Zr3InC (space group C2/m) by DFT (PBEsol) (remark: without LO-TO splitting) -> highest Γ-point phonon frequency 608 cm^-1
KNi₂Sb₂P₂ (space group Immm, #71) by MACE-MPA-0 (machine-learned potential) (remark: without LO-TO splitting) -> highest Γ-point phonon frequency 313 cm^-1
BaRuCoO₅ (space group C2/c, #15) by DFT (PBEsol) (remark: doubtful; without LO-TO splitting) -> highest Γ-point phonon frequency 733 cm^-1
HfTiN (space group C2/m, #12) by DFT (PBEsol) (remark: without LO-TO splitting) -> highest Γ-point phonon frequency 595 cm^-1
MgHfZrZn (space group P4mm, #99) by DFT (PBEsol) (remark: without LO-TO splitting) -> highest Γ-point phonon frequency 235 cm^-1
Sc₆Si₂C (space group Fm3̄m, #225) by PET-MAD-S 1.6 (machine-learned potential) (remark: without LO-TO splitting) -> highest Γ-point phonon frequency 583 cm^-1
NiIn₃ (space group P4₂/mnm, #136) by DFT (PBEsol) (remark: without LO-TO splitting) -> highest Γ-point phonon frequency 228 cm^-1
NbW₃ (space group Fm3̄m, #225) by DFT (PBEsol) (remark: without LO-TO splitting) -> highest Γ-point phonon frequency 246 cm^-1
Y5RhAu4 (space group P4/mmm) by DFT (PBEsol) (remark: without LO-TO splitting) -> highest Γ-point phonon frequency 194 cm^-1
Fe₃B₄ (space group Immm, #71) by PET-OMat-S (machine-learned potential) (remark: without LO-TO splitting) -> highest Γ-point phonon frequency 903 cm^-1
MnRhTe (space group F4̄3m, #216) by PET-OMat-S (machine-learned potential) (remark: without LO-TO splitting) -> highest Γ-point phonon frequency 181 cm^-1
SrYSe₂F (space group P4/nmm, #129) by PET-MAD-S 1.6+D3(BJ) (machine-learned potential) (remark: without LO-TO splitting) -> highest Γ-point phonon frequency 341 cm^-1